nickel (space group Fm-3m, no. 225), S interstitial migration, ferromagnetic, at the highest saddle for diffusion in three dimensions, S next to 6 Ni / RPBE / shortest S-Ni interatomic distance 1.93 Å / distance from S to the nearest ideal Ni lattice site 1.26 Å / jump length λ of the sulfur atom 2.51 Å